Within LDA, an atomically thin sheet of PtTaVS₆ is found to have a ΔE_f of -0.76 eV/atom.